First-principles data

r2SCAN run on MgZn7Se8 in F-43m, Re on Zn's site, an ordered alloy, on the 4b site with 4 Se neighbours at a mean 2.47 Å finished: nearest-neighbour Re–Se distance, charge state 0 = 2.57 Å, Re displacement from the ideal lattice site, charge state 0 = 0.01 Å